DFT (PBEsol) predicts that Co_Ir in B2 IrAl (1 in 16) has a density of states within about 0.4 eV of the Fermi level of 0.268 states/eV per atom, a spin polarisation near the Fermi level of 12.53 %, a net spin moment of the cell of 1.143 μB and a largest spin moment on one atom of 0.803 μB.
DFT (PBEsol) gives Cu3VS2Te2 (Cmm2) a volume of 22 Å³/atom.
DFT-LDA predicts that a (010)-oriented surface of nickel arsenic sulfide (NiAsS) (Pca21) (16.8 Å film) has a density of states within about 0.2 eV of the Fermi level of 0.606 states/eV per atom.
DFT (PBEsol) gives the Tl2TeCl2Br4 (001) surface (C2/m) (12.1 Å film) an ionization energy of 6.3 eV.
SOGGA predicts that Pt2AgSe3 (P-3m1) has an elastic constant C44 of 24.09 GPa, a Poisson's ratio (Hill average) of 0.351, a longitudinal speed of sound in a polycrystal of 3.180 km/s, a transverse speed of sound in a polycrystal of 1.522 km/s and an elastic Debye temperature of 189.2 K.
DFT (r2SCAN) gives the Fe3PtNi2 (100) surface (Pmma) (3.6 Å film) (remark: doubtful: it includes the strain energy of another functional's geometry) a surface energy of 2.4 J/m2.
HSEsol predicts that the Y8FeGa2 (110) surface (C2/m) (14.3 Å film) has a work function of 3.2 eV.
TASK predicts that a neutral Ni-on-Sb antisite (4-fold site) in La2PdNi4Sb3 (P-4m2) (30-atom cell) has a density of states within about 0.4 eV of the Fermi level of 0.739 states/eV per atom.